Relaxed structures from a DFT study of interstitial H near the interface of pseudomorphic Ge on Si(001)

They can include metastable forms and reference structures, such as a clean host or a free molecule. Learned potentials proposed many of the starting structures, and made any amorphous part.

A periodic cell (Ge120HSi120, charge -1), relaxed in r2SCAN:
241
Lattice="12.174 0 0 0 12.174 0 0 0 33.8162" pbc="T T T"
Ge 7.91 0.613 0.718
Ge 11.561 1.831 0.718
Ge 3.04 3.048 0.718
Ge 6.691 4.266 0.717
Ge 10.341 5.484 0.72
Ge 1.821 6.7 0.719
Ge 5.474 7.918 0.719
Ge 9.127 9.136 0.719
Ge 0.605 10.353 0.718
Ge 4.259 11.572 0.72
Ge 12.171 0.004 2.181
Ge 3.65 1.223 2.183
Ge 7.301 2.439 2.18
Ge 10.953 3.656 2.18
Ge 2.432 4.873 2.181
Ge 6.083 6.091 2.181
Ge 9.734 7.309 2.182
Ge 1.214 8.526 2.181
Ge 4.867 9.744 2.182
Ge 8.519 10.961 2.181
Ge 1.825 0.609 3.636
Ge 5.477 1.827 3.637
Ge 9.129 3.043 3.636
Ge 0.608 4.26 3.635
Ge 4.259 5.478 3.637
Ge 7.91 6.696 3.638
Ge 11.563 7.913 3.636
Ge 3.042 9.13 3.636
Ge 6.695 10.348 3.637
Ge 10.347 11.565 3.636
Ge 9.739 1.216 5.094
Ge 1.217 2.433 5.094
Ge 4.87 3.651 5.094
Ge 8.522 4.868 5.094
Ge 0.001 6.085 5.093
Ge 3.652 7.303 5.094
Ge 7.304 8.521 5.096
Ge 10.956 9.738 5.095
Ge 2.434 10.954 5.093
Ge 6.087 12.172 5.094
Ge 4.262 11.558 6.55
Ge 7.915 0.602 6.551
Ge 11.567 1.819 6.551
Ge 3.045 3.037 6.55
Ge 6.698 4.255 6.551
Ge 10.352 5.471 6.55
Ge 1.828 6.69 6.551
Ge 5.48 7.907 6.552
Ge 9.133 9.124 6.553
Ge 0.611 10.342 6.552
Ge 3.652 1.208 8.008
Ge 7.307 2.427 8.01
Ge 10.959 3.644 8.01
Ge 2.438 4.862 8.009
Ge 6.09 6.08 8.009
Ge 9.745 7.296 8.008
Ge 1.22 8.514 8.011
Ge 4.872 9.732 8.011
Ge 8.524 10.95 8.011
Ge 0.002 12.167 8.011
Ge 1.829 0.598 9.468
Ge 5.48 1.811 9.463
Ge 9.135 3.03 9.467
Ge 0.614 4.249 9.466
Ge 4.266 5.467 9.466
Ge 7.921 6.681 9.463
Ge 11.571 7.902 9.469
Ge 3.048 9.12 9.468
Ge 6.7 10.336 9.468
Ge 10.352 11.554 9.469
Ge 9.745 1.205 10.928
Ge 1.222 2.423 10.927
Ge 4.871 3.635 10.919
Ge 8.527 4.854 10.925
Ge 0.007 6.073 10.925
Ge 3.659 7.291 10.924
Ge 7.316 8.505 10.92
Ge 10.963 9.727 10.928
Ge 2.44 10.945 10.925
Ge 6.092 12.162 10.925
Ge 7.92 0.591 12.384
Ge 11.572 1.811 12.387
Ge 3.051 3.028 12.385
Ge 6.699 4.235 12.375
Ge 10.355 5.46 12.382
Ge 1.835 6.677 12.383
Ge 5.494 7.891 12.375
Ge 9.138 9.113 12.384
Ge 0.617 10.332 12.385
Ge 4.268 11.55 12.383
Ge 3.662 1.202 13.845
Ge 7.312 2.416 13.843
Ge 10.963 3.636 13.845
Ge 2.441 4.853 13.847
Ge 6.089 6.056 13.831
Ge 9.747 7.282 13.838
Ge 1.227 8.502 13.84
Ge 4.892 9.718 13.828
Ge 8.53 10.938 13.841
Ge 0.011 12.158 13.844
Ge 1.838 0.591 15.3
Ge 5.489 1.808 15.302
Ge 9.137 3.023 15.3
Ge 0.615 4.245 15.302
Ge 4.27 5.457 15.302
Ge 7.915 6.657 15.278
Ge 11.574 7.891 15.293
Ge 3.071 9.102 15.276
Ge 6.705 10.328 15.298
Ge 10.358 11.543 15.293
Ge 7.304 8.478 16.734
Ge 2.471 10.923 16.734
Ge 9.75 1.195 16.76
Ge 1.224 2.418 16.764
Ge 4.877 3.633 16.767
Ge 8.526 4.847 16.765
Ge 0.004 6.07 16.768
Ge 3.661 7.286 16.761
Ge 10.966 9.716 16.757
Ge 6.099 12.156 16.766
Si 9.129 9.079 18.133
Si 0.648 10.309 18.129
Si 7.926 0.6 18.17
Si 11.568 1.811 18.166
Si 3.048 3.029 18.171
Si 6.702 4.248 18.174
Si 10.35 5.456 18.172
Si 1.836 6.678 18.167
Si 5.485 7.901 18.164
Si 4.272 11.552 18.166
Si 3.656 1.203 19.526
Si 7.307 2.419 19.53
Si 10.965 3.631 19.528
Si 2.442 4.853 19.526
Si 6.089 6.08 19.527
Si 9.743 7.283 19.522
Si 1.228 8.503 19.521
Si 4.881 9.728 19.523
Si 8.493 10.89 19.458
Si 0.073 12.138 19.455
Si 10.471 11.223 20.62
Si 1.832 0.593 20.893
Si 5.475 1.83 20.891
Si 9.105 3.12 20.884
Si 0.619 4.236 20.887
Si 4.262 5.476 20.891
Si 7.905 6.721 20.886
Si 11.582 7.862 20.88
Si 3.053 9.119 20.883
Si 6.698 10.357 20.893
H 10.042 0.302 21.566
Si 6.083 0.009 22.248
Si 1.218 2.419 22.247
Si 2.442 10.946 22.248
Si 4.863 3.657 22.257
Si 8.508 4.913 22.26
Si 0.011 6.055 22.254
Si 3.653 7.301 22.25
Si 7.296 8.54 22.253
Si 10.985 9.657 22.256
Si 9.617 1.557 22.522
Si 3.034 3.049 23.615
Si 6.688 4.272 23.619
Si 10.346 5.491 23.617
Si 1.826 6.697 23.612
Si 5.474 7.923 23.613
Si 9.125 9.144 23.61
Si 0.609 10.357 23.607
Si 4.259 11.574 23.613
Si 7.844 0.637 23.684
Si 11.597 1.884 23.679
Si 12.166 0.001 24.973
Si 3.642 1.226 24.978
Si 7.268 2.466 25.015
Si 10.961 3.695 25.01
Si 2.431 4.876 24.979
Si 6.078 6.098 24.977
Si 9.739 7.319 24.971
Si 1.213 8.529 24.97
Si 4.867 9.748 24.973
Si 8.52 10.964 24.977
Si 1.816 0.62 26.336
Si 9.123 3.059 26.343
Si 4.253 5.491 26.341
Si 7.911 6.706 26.332
Si 11.562 7.929 26.335
Si 3.038 9.143 26.334
Si 6.69 10.359 26.337
Si 10.341 11.579 26.338
Si 5.445 1.85 26.367
Si 0.613 4.295 26.366
Si 6.077 0.011 27.699
Si 9.731 1.232 27.702
Si 1.21 2.448 27.701
Si 4.845 3.673 27.718
Si 8.515 4.883 27.703
Si -0.001 6.117 27.715
Si 3.645 7.319 27.696
Si 7.299 8.532 27.696
Si 10.952 9.753 27.697
Si 2.427 10.968 27.696
Si 7.905 0.62 29.056
Si 11.558 1.839 29.059
Si 3.025 3.059 29.07
Si 6.687 4.274 29.06
Si 10.342 5.494 29.061
Si 1.823 6.719 29.067
Si 5.472 7.925 29.054
Si 9.125 9.141 29.055
Si 0.603 10.361 29.057
Si 4.253 11.575 29.056
Si 12.169 0.012 30.417
Si 3.645 1.228 30.42
Si 7.297 2.445 30.416
Si 10.95 3.664 30.417
Si 2.421 4.885 30.426
Si 6.078 6.099 30.419
Si 9.733 7.317 30.419
Si 1.214 8.54 30.425
Si 4.863 9.75 30.418
Si 8.515 10.966 30.415
Si 1.821 0.618 31.78
Si 5.473 1.834 31.779
Si 9.124 3.052 31.776
Si 0.598 4.273 31.784
Si 4.253 5.488 31.781
Si 7.907 6.705 31.779
Si 11.56 7.924 31.78
Si 3.041 9.144 31.785
Si 6.691 10.356 31.778
Si 10.342 11.574 31.776
Si 6.083 0.007 33.132
Si 9.734 1.225 33.131
Si 1.212 2.443 33.132
Si 4.864 3.659 33.132
Si 8.516 4.877 33.132
Si 12.165 6.097 33.136
Si 3.647 7.313 33.134
Si 7.299 8.53 33.133
Si 10.951 9.749 33.133
Si 2.432 10.967 33.135

A periodic cell (Ge120HSi120, charge -1), relaxed in r2SCAN:
241
Lattice="12.174 0 0 0 12.174 0 0 0 33.8162" pbc="T T T"
Ge 7.914 0.607 0.72
Ge 11.565 1.825 0.72
Ge 3.043 3.042 0.72
Ge 6.696 4.259 0.72
Ge 10.348 5.477 0.72
Ge 1.827 6.694 0.721
Ge 5.479 7.912 0.72
Ge 9.131 9.129 0.72
Ge 0.609 10.346 0.72
Ge 4.261 11.563 0.72
Ge 3.652 1.215 2.184
Ge 7.305 2.433 2.184
Ge 10.957 3.651 2.184
Ge 2.435 4.868 2.184
Ge 6.087 6.085 2.184
Ge 9.739 7.303 2.184
Ge 1.218 8.52 2.184
Ge 4.87 9.737 2.184
Ge 8.522 10.955 2.184
Ge 0 12.172 2.184
Ge 1.827 0.606 3.641
Ge 5.479 1.824 3.641
Ge 9.131 3.041 3.641
Ge 0.609 4.258 3.64
Ge 4.261 5.476 3.641
Ge 7.913 6.694 3.641
Ge 11.566 7.911 3.641
Ge 3.044 9.128 3.641
Ge 6.696 10.345 3.64
Ge 10.349 11.563 3.641
Ge 9.74 1.215 5.101
Ge 1.218 2.432 5.101
Ge 4.87 3.649 5.101
Ge 8.522 4.867 5.101
Ge 0.001 6.084 5.1
Ge 3.653 7.302 5.101
Ge 7.305 8.52 5.101
Ge 10.957 9.736 5.101
Ge 2.435 10.954 5.102
Ge 6.087 12.171 5.101
Ge 7.914 0.605 6.558
Ge 11.566 1.822 6.56
Ge 3.044 3.04 6.559
Ge 6.697 4.258 6.559
Ge 10.35 5.475 6.558
Ge 1.827 6.692 6.56
Ge 5.479 7.91 6.559
Ge 9.131 9.127 6.56
Ge 0.61 10.344 6.561
Ge 4.261 11.562 6.56
Ge 3.652 1.214 8.02
Ge 7.304 2.43 8.018
Ge 10.957 3.648 8.019
Ge 2.436 4.866 8.02
Ge 6.089 6.084 8.019
Ge 9.742 7.3 8.019
Ge 1.218 8.518 8.021
Ge 4.87 9.736 8.02
Ge 8.523 10.953 8.02
Ge 0.001 12.17 8.021
Ge 1.827 0.604 9.48
Ge 5.478 1.823 9.478
Ge 9.131 3.036 9.476
Ge 0.61 4.256 9.478
Ge 4.263 5.475 9.477
Ge 7.917 6.69 9.477
Ge 11.566 7.908 9.481
Ge 3.045 9.126 9.48
Ge 6.697 10.345 9.478
Ge 10.349 11.56 9.48
Ge 9.74 1.212 10.939
Ge 1.216 2.431 10.939
Ge 4.872 3.65 10.938
Ge 8.523 4.861 10.936
Ge 0.001 6.08 10.94
Ge 3.653 7.299 10.94
Ge 7.311 8.518 10.935
Ge 10.958 9.734 10.941
Ge 2.435 10.952 10.941
Ge 6.085 12.171 10.938
Ge 7.911 0.605 12.395
Ge 11.566 1.82 12.4
Ge 3.044 3.044 12.394
Ge 6.7 4.253 12.399
Ge 10.349 5.463 12.396
Ge 1.827 6.688 12.4
Ge 5.486 7.907 12.39
Ge 9.133 9.126 12.401
Ge 0.609 10.343 12.401
Ge 4.261 11.562 12.4
Ge 3.649 1.22 13.854
Ge 7.312 2.429 13.863
Ge 10.958 3.643 13.865
Ge 2.43 4.861 13.863
Ge 6.092 6.083 13.854
Ge 9.74 7.29 13.851
Ge 1.218 8.514 13.859
Ge 4.878 9.73 13.85
Ge 8.523 10.957 13.857
Ge 0.001 12.169 13.862
Ge 1.825 0.622 15.315
Ge 5.477 1.823 15.308
Ge 9.14 3.02 15.328
Ge 0.611 4.236 15.328
Ge 4.264 5.476 15.307
Ge 7.918 6.688 15.316
Ge 11.562 7.893 15.309
Ge 3.055 9.12 15.305
Ge 6.698 10.345 15.314
Ge 10.341 11.575 15.316
Ge 10.952 9.73 16.749
Ge 2.441 10.954 16.748
Ge 6.083 -0.001 16.775
Ge 9.783 1.22 16.815
Ge 1.18 2.41 16.814
Ge 4.87 3.651 16.771
Ge 8.531 4.859 16.777
Ge 0.005 6.072 16.779
Ge 3.65 7.294 16.776
Ge 7.31 8.518 16.777
Si 0.621 10.306 18.12
Si 7.915 0.612 18.166
Si 3.042 3.037 18.166
Si 6.698 4.258 18.177
Si 10.356 5.458 18.187
Si 1.828 6.683 18.186
Si 5.478 7.91 18.175
Si 9.136 9.132 18.18
Si 4.255 11.56 18.178
Si 11.611 1.69 18.284
Si 3.674 1.231 19.528
Si 7.317 2.435 19.534
Si 10.976 3.61 19.513
Si 2.439 4.856 19.529
Si 6.086 6.085 19.532
Si 9.741 7.295 19.53
Si 1.211 8.521 19.524
Si 4.86 9.73 19.535
Si 8.494 10.961 19.529
Si 0.09 11.904 19.738
H 0.523 10.601 20.726
Si 1.881 0.654 20.922
Si 5.494 1.828 20.893
Si 9.143 3.057 20.887
Si 0.603 4.267 20.888
Si 4.259 5.477 20.892
Si 7.91 6.703 20.892
Si 11.56 7.924 20.887
Si 3.029 9.134 20.888
Si 6.681 10.345 20.893
Si 10.276 11.571 20.922
Si 8.522 4.876 22.249
Si 12.167 6.096 22.242
Si 3.649 7.31 22.247
Si 10.953 9.751 22.243
Si 2.428 10.965 22.244
Si 6.085 -0.001 22.259
Si 9.718 1.236 22.26
Si 1.228 2.462 22.259
Si 4.872 3.653 22.253
Si 7.303 8.526 22.257
Si 7.906 0.613 23.623
Si 11.568 1.825 23.606
Si 3.048 3.054 23.624
Si 6.698 4.262 23.613
Si 10.348 5.481 23.612
Si 1.821 6.701 23.608
Si 5.474 7.914 23.611
Si 9.136 9.124 23.615
Si 0.604 10.356 23.602
Si 4.257 11.556 23.615
Si 0 -0.001 24.973
Si 3.655 1.216 24.972
Si 7.298 2.437 24.981
Si 10.957 3.651 24.968
Si 2.436 4.881 24.977
Si 6.086 6.089 24.973
Si 9.732 7.302 24.978
Si 1.214 8.532 24.968
Si 4.876 9.741 24.978
Si 8.521 10.952 24.972
Si 1.826 0.612 26.331
Si 5.472 1.83 26.339
Si 9.131 3.044 26.333
Si 0.608 4.263 26.331
Si 4.261 5.485 26.338
Si 7.911 6.692 26.338
Si 11.565 7.913 26.33
Si 3.043 9.132 26.33
Si 6.699 10.347 26.338
Si 10.347 11.566 26.331
Si 6.086 0.001 27.696
Si 9.738 1.217 27.693
Si 1.217 2.437 27.692
Si 4.866 3.656 27.698
Si 8.52 4.867 27.697
Si 12.173 6.088 27.693
Si 3.653 7.31 27.697
Si 7.307 8.521 27.698
Si 10.956 9.74 27.691
Si 2.435 10.958 27.691
Si 7.912 0.609 29.055
Si 11.565 1.826 29.052
Si 3.041 3.046 29.056
Si 6.694 4.26 29.058
Si 10.348 5.478 29.055
Si 1.826 6.696 29.054
Si 5.479 7.915 29.057
Si 9.133 9.13 29.056
Si 0.609 10.348 29.052
Si 4.259 11.566 29.055
Si 0 0 30.413
Si 3.651 1.218 30.415
Si 7.303 2.433 30.417
Si 10.956 3.652 30.415
Si 2.433 4.871 30.417
Si 6.087 6.088 30.417
Si 9.74 7.304 30.416
Si 1.217 8.522 30.414
Si 4.87 9.741 30.416
Si 8.522 10.956 30.415
Si 1.825 0.608 31.776
Si 5.477 1.825 31.778
Si 9.13 3.043 31.777
Si 0.608 4.261 31.777
Si 4.261 5.478 31.777
Si 7.914 6.696 31.777
Si 11.566 7.913 31.777
Si 3.043 9.13 31.776
Si 6.696 10.348 31.777
Si 10.348 11.565 31.776
Si 6.087 -0.001 33.134
Si 9.739 1.216 33.132
Si 1.217 2.434 33.133
Si 4.869 3.651 33.133
Si 8.522 4.869 33.133
Si 0 6.086 33.133
Si 3.652 7.304 33.133
Si 7.305 8.521 33.133
Si 10.957 9.739 33.132
Si 2.435 10.956 33.132

A periodic cell (Ge120HSi120, charge +1), relaxed in r2SCAN:
241
Lattice="12.174 0 0 0 12.174 0 0 0 33.8162" pbc="T T T"
Ge 7.91 0.607 0.729
Ge 11.562 1.824 0.728
Ge 3.041 3.041 0.728
Ge 6.693 4.258 0.728
Ge 10.344 5.476 0.728
Ge 1.822 6.694 0.729
Ge 5.474 7.911 0.729
Ge 9.127 9.128 0.728
Ge 0.605 10.346 0.728
Ge 4.258 11.563 0.729
Ge 3.649 1.215 2.189
Ge 7.301 2.432 2.19
Ge 10.953 3.649 2.189
Ge 2.431 4.867 2.189
Ge 6.083 6.084 2.189
Ge 9.735 7.301 2.189
Ge 1.213 8.519 2.19
Ge 4.865 9.736 2.19
Ge 8.518 10.954 2.189
Ge 12.17 12.171 2.19
Ge 1.823 0.605 3.644
Ge 5.475 1.822 3.643
Ge 9.127 3.039 3.644
Ge 0.605 4.256 3.643
Ge 4.258 5.474 3.643
Ge 7.909 6.691 3.644
Ge 11.561 7.909 3.644
Ge 3.04 9.126 3.644
Ge 6.692 10.344 3.643
Ge 10.344 11.561 3.644
Ge 9.735 1.212 5.101
Ge 1.214 2.43 5.101
Ge 4.866 3.647 5.101
Ge 8.518 4.865 5.101
Ge 12.17 6.082 5.101
Ge 3.648 7.299 5.101
Ge 7.301 8.517 5.101
Ge 10.953 9.734 5.101
Ge 2.431 10.952 5.101
Ge 6.083 12.169 5.101
Ge 7.909 0.602 6.557
Ge 11.562 1.819 6.557
Ge 3.04 3.037 6.557
Ge 6.692 4.255 6.557
Ge 10.345 5.472 6.556
Ge 1.823 6.689 6.556
Ge 5.475 7.907 6.557
Ge 9.127 9.124 6.557
Ge 0.605 10.342 6.557
Ge 4.257 11.559 6.557
Ge 3.648 1.211 8.015
Ge 7.3 2.427 8.014
Ge 10.953 3.645 8.014
Ge 2.431 4.862 8.014
Ge 6.084 6.08 8.014
Ge 9.736 7.297 8.014
Ge 1.215 8.515 8.014
Ge 4.866 9.732 8.015
Ge 8.518 10.95 8.015
Ge 12.17 12.167 8.015
Ge 1.823 0.6 9.471
Ge 5.475 1.818 9.471
Ge 9.127 3.034 9.469
Ge 0.606 4.252 9.47
Ge 4.258 5.469 9.47
Ge 7.91 6.687 9.47
Ge 11.563 7.903 9.469
Ge 3.041 9.122 9.471
Ge 6.693 10.339 9.471
Ge 10.344 11.557 9.471
Ge 9.735 1.209 10.929
Ge 1.214 2.426 10.929
Ge 4.867 3.644 10.93
Ge 8.517 4.859 10.926
Ge 12.171 6.077 10.927
Ge 3.65 7.295 10.928
Ge 7.303 8.513 10.928
Ge 10.955 9.729 10.926
Ge 2.432 10.948 10.929
Ge 6.084 12.165 10.928
Ge 7.909 0.6 12.386
Ge 11.562 1.816 12.385
Ge 3.041 3.034 12.385
Ge 6.693 4.252 12.386
Ge 10.344 5.464 12.381
Ge 1.824 6.683 12.382
Ge 5.478 7.9 12.384
Ge 9.132 9.118 12.382
Ge 0.606 10.336 12.385
Ge 4.259 11.554 12.385
Ge 3.652 1.207 13.842
Ge 7.302 2.426 13.845
Ge 10.952 3.64 13.843
Ge 2.433 4.859 13.843
Ge 6.085 6.076 13.846
Ge 9.733 7.287 13.838
Ge 1.214 8.508 13.84
Ge 4.87 9.727 13.84
Ge 8.525 10.946 13.837
Ge 12.17 12.162 13.842
Ge 1.825 0.595 15.292
Ge 5.475 1.817 15.3
Ge 9.128 3.034 15.301
Ge 0.605 4.252 15.295
Ge 4.258 5.467 15.3
Ge 7.912 6.683 15.301
Ge 11.561 7.888 15.288
Ge 3.044 9.111 15.292
Ge 6.704 10.327 15.288
Ge 10.345 11.556 15.3
Ge 10.941 9.71 16.743
Ge 2.436 10.94 16.748
Ge 6.109 12.158 16.743
Ge 9.735 1.209 16.766
Ge 1.216 2.422 16.752
Ge 4.87 3.644 16.766
Ge 8.518 4.858 16.766
Ge 12.17 6.071 16.763
Ge 3.652 7.292 16.765
Ge 7.305 8.509 16.763
Si 0.605 10.297 18.13
Si 4.287 11.522 18.131
Si 7.913 0.599 18.173
Si 11.569 1.826 18.16
Si 3.033 3.034 18.159
Si 6.693 4.251 18.172
Si 10.344 5.469 18.169
Si 1.824 6.677 18.165
Si 5.481 7.896 18.166
Si 9.128 9.119 18.17
Si 3.717 1.198 19.465
Si 7.3 2.427 19.528
Si 10.941 3.64 19.53
Si 2.445 4.859 19.53
Si 6.09 6.077 19.528
Si 9.734 7.295 19.529
Si 1.215 8.5 19.525
Si 4.881 9.72 19.524
Si 8.52 10.947 19.527
Si 12.124 12.12 19.465
Si 1.928 0.288 20.657
Si 5.484 1.81 20.903
Si 9.117 3.048 20.896
Si 0.577 4.339 20.872
Si 4.266 5.468 20.891
Si 7.91 6.693 20.894
Si 11.552 7.93 20.887
Si 3.057 9.08 20.877
Si 6.698 10.336 20.892
Si 10.339 11.56 20.901
H 1.523 1.538 21.549
Si 9.727 1.223 22.247
Si 4.873 3.649 22.249
Si 8.514 4.872 22.259
Si 12.153 6.131 22.274
Si 3.659 7.28 22.264
Si 7.302 8.516 22.258
Si 10.944 9.741 22.26
Si 2.459 10.874 22.282
Si 6.095 12.161 22.256
Si 1.11 2.744 22.491
Si 7.912 0.606 23.623
Si 6.692 4.26 23.623
Si 10.332 5.488 23.626
Si 1.823 6.707 23.626
Si 5.478 7.912 23.622
Si 9.122 9.13 23.623
Si 0.592 10.346 23.621
Si 4.272 11.567 23.621
Si 11.497 1.831 23.681
Si 3.089 3.084 23.683
Si 3.645 1.207 24.995
Si 7.299 2.434 24.982
Si 10.928 3.682 25.02
Si 2.433 4.907 25.022
Si 6.084 6.088 24.985
Si 9.731 7.311 24.99
Si 1.214 8.529 24.991
Si 4.868 9.738 24.986
Si 8.519 10.956 24.984
Si 0.005 12.171 24.996
Si 5.476 1.826 26.347
Si 7.907 6.698 26.349
Si 11.56 7.915 26.347
Si 3.042 9.136 26.349
Si 6.693 10.35 26.346
Si 10.342 11.564 26.347
Si 1.822 0.611 26.358
Si 9.107 3.048 26.366
Si 0.602 4.267 26.362
Si 4.27 5.495 26.366
Si 6.084 0 27.708
Si 9.736 1.217 27.709
Si 1.213 2.438 27.715
Si 4.866 3.653 27.709
Si 8.509 4.878 27.718
Si 12.168 6.095 27.716
Si 3.65 7.317 27.719
Si 7.299 8.524 27.708
Si 10.954 9.74 27.709
Si 2.433 10.957 27.713
Si 7.909 0.608 29.068
Si 11.56 1.827 29.07
Si 3.041 3.045 29.07
Si 6.687 4.262 29.075
Si 10.341 5.481 29.072
Si 1.823 6.7 29.072
Si 5.477 7.92 29.075
Si 9.126 9.131 29.067
Si 0.605 10.349 29.07
Si 4.259 11.567 29.07
Si 12.17 0 30.429
Si 3.649 1.219 30.429
Si 7.301 2.434 30.429
Si 10.952 3.653 30.429
Si 2.431 4.872 30.429
Si 6.08 6.09 30.431
Si 9.734 7.306 30.43
Si 1.213 8.524 30.431
Si 4.867 9.743 30.433
Si 8.518 10.956 30.428
Si 1.823 0.608 31.788
Si 5.476 1.825 31.789
Si 9.127 3.042 31.788
Si 0.605 4.261 31.788
Si 4.256 5.479 31.791
Si 7.909 6.695 31.789
Si 11.561 7.913 31.789
Si 3.04 9.132 31.79
Si 6.694 10.349 31.79
Si 10.344 11.564 31.788
Si 6.084 0 33.144
Si 9.736 1.216 33.142
Si 1.214 2.434 33.142
Si 4.866 3.652 33.143
Si 8.518 4.868 33.142
Si 12.17 6.086 33.142
Si 3.647 7.305 33.144
Si 7.3 8.521 33.144
Si 10.952 9.739 33.143
Si 2.431 10.957 33.144
